Relaxed structures from a DFT study of one Cd atom on free-standing pristine monolayer 1T-TiS2

They can include metastable forms and reference structures, such as a clean host or a free molecule. Learned potentials proposed many of the starting structures, and made any amorphous part.

A slab (CdS32Ti16, net moment 1 μB), relaxed in r2SCAN+rVV10:
49
Lattice="13.645 0 0 -6.8225 11.8169 0 0 0 17" pbc="T T F"
S 0.879 2.467 6.192
S 4.276 2.466 6.216
S 7.666 2.467 6.215
S 11.066 2.469 6.19
S -0.85 5.417 6.194
S 2.569 5.41 6.206
S 5.973 5.404 6.216
S 9.373 5.41 6.206
S 4.273 8.345 6.193
S 7.673 8.345 6.188
S -2.555 8.368 6.192
S 0.854 8.37 6.195
S -4.243 11.339 6.188
S -0.851 11.335 6.206
S 2.543 11.34 6.19
S 5.972 11.323 6.171
Ti -0.853 1.515 7.521
Ti -5.942 10.32 7.523
Ti 4.231 10.328 7.521
Ti 2.595 1.505 7.621
Ti 5.966 1.478 7.642
Ti 9.333 1.504 7.611
Ti -2.56 4.445 7.601
Ti 4.258 4.431 7.642
Ti 7.674 4.438 7.642
Ti 0.849 4.451 7.603
Ti 5.964 7.336 7.621
Ti -4.256 7.385 7.597
Ti -0.859 7.39 7.603
Ti 2.547 7.384 7.603
Ti -2.556 10.339 7.598
Ti 0.838 10.332 7.602
S 0.844 0.492 8.996
S 4.258 0.487 9.032
S 7.672 0.491 9.029
S 11.085 0.493 8.996
S -0.859 3.435 8.999
S 2.547 3.453 9.032
S 5.964 3.45 9.046
S 9.382 3.451 9.028
S -2.562 6.406 9.016
S 0.845 6.405 9.018
S 4.253 6.408 9.032
S 7.676 6.408 9.031
S -4.281 9.365 9
S -0.858 9.356 9.016
S 2.566 9.366 8.999
S 5.967 9.364 8.996
Cd 5.964 11.327 10.829

A slab (CdS32Ti16, net moment 1 μB), relaxed in r2SCAN+rVV10:
49
Lattice="13.645 0 0 -6.8225 11.8169 0 0 0 17" pbc="T T F"
S 0.887 2.475 6.163
S 4.282 2.474 6.212
S 7.66 2.476 6.212
S 11.061 2.478 6.163
S -0.849 5.413 6.211
S 2.582 5.419 6.212
S 5.974 5.414 6.236
S 9.362 5.421 6.214
S 4.273 8.348 6.212
S 7.675 8.349 6.214
S -2.562 8.365 6.205
S 0.86 8.366 6.203
S -4.261 11.323 6.208
S -0.851 11.33 6.204
S 2.563 11.322 6.209
S 5.976 11.288 6.164
Ti -0.852 1.479 7.422
Ti 2.595 1.494 7.593
Ti 5.966 1.474 7.632
Ti 9.334 1.49 7.584
Ti 0.884 4.468 7.595
Ti 11.048 4.463 7.589
Ti -4.262 7.394 7.632
Ti -0.856 7.396 7.603
Ti 2.555 7.391 7.631
Ti -2.558 10.343 7.601
Ti 0.841 10.335 7.602
Ti 4.254 10.297 7.595
Ti 7.679 10.296 7.594
Ti 4.27 4.437 7.652
Ti 7.66 4.442 7.655
Ti 5.964 7.371 7.654
S 0.837 0.503 8.983
S 4.254 0.494 9.026
S 7.676 0.495 9.022
S 11.092 0.501 8.98
S -0.856 3.435 8.981
S 2.545 3.445 9.029
S 9.386 3.443 9.025
S -2.56 6.399 9.024
S 0.844 6.401 9.024
S -4.27 9.363 9.027
S -0.857 9.358 9.019
S 2.554 9.362 9.024
S 5.964 9.368 9.03
S 5.964 3.443 9.054
S 4.252 6.407 9.054
S 7.674 6.407 9.055
Cd 12.785 1.48 10.837

A slab (CdS32Ti16, net moment 1 μB), relaxed in r2SCAN+rVV10:
49
Lattice="13.645 0 0 -6.8225 11.8169 0 0 0 17" pbc="T T F"
S 0.856 2.419 6.171
S 4.286 2.436 6.188
S 7.678 2.432 6.204
S 11.071 2.436 6.188
S -0.873 5.383 6.188
S 2.586 5.381 6.192
S 5.981 5.378 6.216
S 9.372 5.38 6.214
S -2.565 8.323 6.204
S 0.857 8.329 6.192
S 4.276 8.323 6.206
S 7.679 8.318 6.216
S -4.267 11.258 6.188
S -0.85 11.282 6.19
S 2.56 11.282 6.192
S 5.978 11.257 6.192
Ti 2.583 1.42 7.523
Ti 12.753 1.423 7.52
Ti 0.85 4.429 7.52
Ti 5.969 1.432 7.596
Ti 9.364 1.43 7.599
Ti 4.303 4.416 7.625
Ti 7.67 4.39 7.64
Ti 11.039 4.421 7.613
Ti 5.965 7.347 7.642
Ti -0.854 7.362 7.599
Ti 2.555 7.358 7.602
Ti 9.376 7.351 7.639
Ti -2.551 10.299 7.596
Ti 0.851 10.302 7.598
Ti 4.253 10.294 7.603
Ti 7.673 10.255 7.624
S 0.852 0.46 8.998
S 4.249 0.46 8.999
S 7.671 0.452 9.013
S 11.094 0.464 8.998
S -0.854 3.407 8.995
S 2.549 3.404 8.997
S 5.965 3.4 9.032
S 9.378 3.403 9.027
S 0.847 6.349 8.998
S -2.557 6.365 9.027
S 4.253 6.367 9.032
S 7.671 6.363 9.045
S -4.261 9.321 9.031
S -0.856 9.319 9.013
S 2.55 9.32 9.015
S 5.958 9.322 9.032
Cd 0.847 2.426 10.829

A slab (CdS32Ti16, net moment 1 μB), relaxed in r2SCAN+rVV10:
49
Lattice="13.645 0 0 -6.8225 11.8169 0 0 0 17" pbc="T T F"
S 0.857 2.46 6.21
S 4.286 2.466 6.211
S 7.679 2.459 6.233
S 11.068 2.467 6.211
S -0.855 5.412 6.204
S 2.566 5.412 6.204
S 5.978 5.394 6.211
S 9.381 5.394 6.211
S 7.68 8.334 6.163
S -2.555 8.368 6.207
S 0.855 8.375 6.203
S 4.267 8.368 6.21
S -4.23 11.337 6.164
S -0.834 11.336 6.211
S 2.545 11.337 6.211
S 5.944 11.34 6.162
Ti 7.669 10.34 7.422
Ti 2.59 1.509 7.594
Ti 12.757 1.512 7.587
Ti -2.559 4.439 7.63
Ti 0.85 4.445 7.603
Ti 4.258 4.433 7.632
Ti 5.959 7.341 7.593
Ti 9.386 7.345 7.592
Ti -0.852 7.386 7.599
Ti 2.551 7.383 7.603
Ti 0.844 10.334 7.63
Ti -2.525 10.358 7.592
Ti 4.214 10.357 7.587
Ti 5.979 1.485 7.651
Ti 9.365 1.487 7.652
Ti 7.671 4.42 7.651
S 0.848 0.481 8.98
S 4.25 0.49 9.028
S 11.09 0.49 9.024
S -0.855 3.445 9.023
S 2.55 3.446 9.024
S -2.565 6.408 9.025
S 0.847 6.404 9.02
S 4.26 6.408 9.024
S 7.67 6.413 9.028
S -4.278 9.363 8.983
S -0.862 9.357 9.025
S 2.559 9.359 9.023
S 5.978 9.364 8.98
S 7.669 0.491 9.052
S 5.959 3.453 9.053
S 9.38 3.453 9.052
Cd 7.671 10.341 10.838
